With HSE06+D3(BJ), we obtain for a regular Sn-Al bond near the interface of amorphous Al2O3 on SnO(001) (0.7 Å into the SnO from interface 1, at a site bonded to 1 Al + 4 O, Fermi level at the VBM of SnO) (remark: one site in one model; not checked against measurements) an energy to form charge state 0 from the neutral as-built site of 0.00 eV.
Calculations on a regular Si atom (as a self-trapping site) near the interface of HfO2/SiO2 on Si(001) (model 2) (0.5 Å into the amorphous HfO2 from interface 2, the first interface of SiO2 with HfO2, at a site bonded to 4 O, Fermi level at the VBM of Si) with r²SCAN (remark: one site in one model; not checked against measurements) yield an energy to form charge state 0 from the neutral as-built site of 0.00 eV.
Calculations on a regular Si atom (as a self-trapping site) near the interface of nitrided SiO2 on Si(001) (1.3 Å into the amorphous SiO2 from interface 1, at a site bonded to 2 N + 2 O, Fermi level at the VBM of Si) with HSE06 (remark: one site in one model; not checked against measurements) yield an energy to form charge state 0 from the neutral as-built site of 0.00 eV.